{"compound": "W2RuPt", "space_group": "Pmmm, no. 47", "method": "HSE06", "density of states within about 0.2 eV of the Fermi level [states/eV per atom]": 0.392, "mean Fermi velocity [10⁵ m/s]": 7.122}
{"compound": "Sr3YO", "space_group": "Pm-3m, no. 221", "method": "PBEsol", "density of states within about 0.2 eV of the Fermi level [states/eV per atom]": 1.037, "shear modulus (Hill average) [GPa]": 14.75, "Young's modulus (Hill average) [GPa]": 38.22, "elastic constant C11 [GPa]": 37.52, "elastic constant C12 [GPa]": 28.05, "elastic constant C44 [GPa]": 30.05}
{"compound": "WGeSi", "space_group": "P4/mmm, no. 123", "method": "PBEsol", "density of states within about 0.2 eV of the Fermi level [states/eV per atom]": 0.188, "shear modulus (Hill average) [GPa]": 170.1, "Young's modulus (Hill average) [GPa]": 402.2, "elastic constant C11 [GPa]": 388.3, "elastic constant C12 [GPa]": 132.2, "elastic constant C13 [GPa]": 99.83}
{"compound": "YRhPO", "space_group": "P4/nmm", "method": "rMS-RPBEl", "density of states within about 0.2 eV of the Fermi level [states/eV per atom]": 0.468}
{"compound": "HfZrNbTe6", "space_group": "P3m1, no. 156", "method": "BEEF-vdW", "density of states within about 0.2 eV of the Fermi level [states/eV per atom]": 0.478}
{"compound": "SnSi3", "space_group": "Cmcm", "system": "-2.25% biaxial strain in the (100) plane", "method": "WC", "density of states within about 0.2 eV of the Fermi level [states/eV per atom]": 0.210}
{"compound": "TaVMoS6", "space_group": "P3m1, no. 156", "method": "PBEsol", "density of states within about 0.2 eV of the Fermi level [states/eV per atom]": 0.425, "spin polarisation near the Fermi level [%]": -24.22, "largest spin moment on one atom [μB]": 1.038}
{"compound": "A15 V3Au", "method": "WC", "density of states within about 0.2 eV of the Fermi level [states/eV per atom]": 1.787}
{"compound": "LaIrAl", "space_group": "P-62m, no. 189", "method": "r2SCAN+rVV10+SOC", "density of states within about 0.2 eV of the Fermi level [states/eV per atom]": 0.725}
{"compound": "YRuAl", "space_group": "P-6m2, no. 187", "system": "on the lattice of YRuGa", "method": "HSE12s+SOC", "density of states within about 0.2 eV of the Fermi level [states/eV per atom]": 0.524, "mean Fermi velocity [10⁵ m/s]": 5.817}
{"compound": "TiSn2Se6", "space_group": "P-31m, no. 162", "method": "r2SCAN+D3(BJ)", "density of states within about 0.2 eV of the Fermi level [states/eV per atom]": 0.171}
{"compound": "NiCuSb2", "space_group": "P-3m1, no. 164", "system": "+1% biaxial strain in the (11-20) plane", "method": "SCAN+rVV10", "density of states within about 0.2 eV of the Fermi level [states/eV per atom]": 0.357, "mean Fermi velocity [10⁵ m/s]": 7.762, "energy relative to the unstrained cell [meV/atom]": 1.514, "mean in-plane stress, positive in tension [GPa]": 1.605}
{"compound": "ordered VS1.5Te0.5", "space_group": "P3m1, no. 156", "method": "r2SCAN+rVV10", "density of states within about 0.2 eV of the Fermi level [states/eV per atom]": 0.514, "spin polarisation near the Fermi level [%]": 83.08, "largest spin moment on one atom [μB]": 1.345}
{"compound": "Ta2Zr2CN", "space_group": "P3m1, no. 156", "method": "r2SCAN", "density of states within about 0.2 eV of the Fermi level [states/eV per atom]": 0.552, "Drude plasma energy (mean over directions) [eV]": 2.902, "Drude plasma energy (in the basal plane) [eV]": 3.059, "Drude plasma energy (along c) [eV]": 2.560, "resistivity times mean free path, ρλ (mean over directions) [10⁻¹⁶ Ω m²]": 18.07, "resistivity times mean free path, ρλ (in the basal plane) [10⁻¹⁶ Ω m²]": 15.90}
{"compound": "TaWMoAs3", "space_group": "R3, no. 146", "system": "on the lattice of TaWMoP3", "method": "r2SCAN", "density of states within about 0.2 eV of the Fermi level [states/eV per atom]": 0.474, "Drude plasma energy (mean over directions) [eV]": 4.814, "Drude plasma energy (in the basal plane) [eV]": 4.183, "Drude plasma energy (along c) [eV]": 5.877, "resistivity times mean free path, ρλ (mean over directions) [10⁻¹⁶ Ω m²]": 11.65, "resistivity times mean free path, ρλ (in the basal plane) [10⁻¹⁶ Ω m²]": 14.08}
{"compound": "Mo2Al2C", "space_group": "P63/mmc, no. 194", "method": "r2SCAN", "density of states within about 0.2 eV of the Fermi level [states/eV per atom]": 0.354}
{"compound": "Au2NiIn", "space_group": "I-4m2, no. 119", "method": "PBEsol", "density of states within about 0.2 eV of the Fermi level [states/eV per atom]": 0.480, "mean Fermi velocity [10⁵ m/s]": 6.646, "shear modulus (Hill average) [GPa]": 27.57, "Young's modulus (Hill average) [GPa]": 78.09, "elastic constant C11 [GPa]": 174.2, "elastic constant C12 [GPa]": 152.7}
{"compound": "hexagonal ZrO", "space_group": "P-62m", "system": "+1.6% uniaxial strain along [1-100], other dimensions held", "method": "LAK", "density of states within about 0.2 eV of the Fermi level [states/eV per atom]": 0.026, "energy relative to the unstrained cell [meV/atom]": 3.194, "uniaxial stress, positive in tension [GPa]": 5.315}
{"compound": "CsCl-type PdCu", "method": "optB88-vdW", "density of states within about 0.2 eV of the Fermi level [states/eV per atom]": 0.888, "mean Fermi velocity [10⁵ m/s]": 3.242}
{"compound": "SrAu2GaSn", "space_group": "Imm2, no. 44", "method": "HSE03", "density of states within about 0.2 eV of the Fermi level [states/eV per atom]": 0.418}
{"compound": "B2 TiCo", "space_group": "Pm-3m", "system": "+2.25% shear strain between [001] and [110]", "method": "r2SCAN+SOC", "density of states within about 0.2 eV of the Fermi level [states/eV per atom]": 0.602, "largest spin moment on one atom [μB]": 1.366, "largest orbital moment on one atom, in size [μB]": 0.039}
{"compound": "Lu6In2O", "space_group": "Fm-3m, no. 225", "method": "LAK", "density of states within about 0.2 eV of the Fermi level [states/eV per atom]": 0.872}
{"compound": "TiTa4Mo", "space_group": "C2/m", "system": "+1.5% uniaxial strain along [100], other dimensions held", "method": "AM05", "density of states within about 0.2 eV of the Fermi level [states/eV per atom]": 1.353}
{"compound": "Sn3PbSi", "space_group": "R3m, no. 160", "system": "on the lattice of Sn3GeSi", "method": "SCAN+rVV10", "density of states within about 0.2 eV of the Fermi level [states/eV per atom]": 0.085}
{"compound": "Ga2Al2N3As", "space_group": "P3m1", "system": "at 5 GPa", "method": "MS2", "density of states within about 0.2 eV of the Fermi level [states/eV per atom]": 0.133}
{"compound": "CoCuAu8", "space_group": "Cmmm, no. 65", "method": "r2SCAN+rVV10", "remark": "not the ground state; doubtful", "density of states within about 0.2 eV of the Fermi level [states/eV per atom]": 0.250}
{"compound": "PtTiCuAl3", "space_group": "Pmm2, no. 25", "method": "r2SCAN-L", "density of states within about 0.2 eV of the Fermi level [states/eV per atom]": 0.491}
{"compound": "TiW2Mo2C5", "space_group": "P3m1", "method": "LDA", "density of states within about 0.2 eV of the Fermi level [states/eV per atom]": 0.475, "largest spin moment on one atom [μB]": 0.001}
{"compound": "Ta2Nb2CN", "space_group": "P3m1", "method": "HSE06", "density of states within about 0.2 eV of the Fermi level [states/eV per atom]": 0.314, "shear modulus (Hill average) [GPa]": 139.4, "Young's modulus (Hill average) [GPa]": 357.3, "elastic constant C11 [GPa]": 477.3, "elastic constant C12 [GPa]": 160.3, "elastic constant C13 [GPa]": 171.8}
{"compound": "Cu2OSe", "space_group": "I-42d, no. 122", "method": "HSE06", "density of states within about 0.2 eV of the Fermi level [states/eV per atom]": 0.575}
{"compound": "2H-niobium(IV) selenide", "method": "PBEsol", "density of states within about 0.2 eV of the Fermi level [states/eV per atom]": 0.945}
{"compound": "BaCuSnGe2", "space_group": "I4mm, no. 107", "method": "WC", "density of states within about 0.2 eV of the Fermi level [states/eV per atom]": 0.279}